Simulation summary

TiN, hydrogen at an interstitial site (H_i), ground-state configuration along the migration path by r2SCAN meta-GGA (remark: a rival form or path lies close; not checked against measurements) => elastic dipole P, with Pij = P δij (positive for expansion of the host) 5.2 eV
InP, nitrogen replacing phosphorus (NP), ground-state structure at each charge state q by HSE06 hybrid DFT => isotropic elastic dipole in charge state 0 (positive for lattice expansion) -11.1 eV
GaAs, lithium at an interstitial site (Li_i), ground-state configuration along the migration path by HSE06 hybrid DFT (remark: a rival form or path lies close; the same calculation in r2SCAN missed its lab check) => principal value of the isotropic elastic dipole tensor, P, for q = +1 and EF = E_VBM (positive = expansive) 4.1 eV
zinc blende SiGe, osmium replacing silicon (OsSi), ordered phase of the alloy, minimum-energy defect configuration at each q by HSE06 hybrid DFT (remark: the same atoms are lower as another defect; not checked against measurements) => isotropic elastic dipole in charge state 0 (positive for lattice expansion) 0.1 eV